Calculated properties

compound & space group & case & method & remark & E$_{form}$ [eV] \\
\hline
InGa$_{5}$As$_{3}$Sb$_{3}$ & Pmm2, no. 25 & neutral Sb monovacancy (V$_{Sb}$) (site 3 of 3), 24-atom cell, from the pure elements & MS0 & doubtful: it includes the strain energy of another functional's geometry & 2.74 \\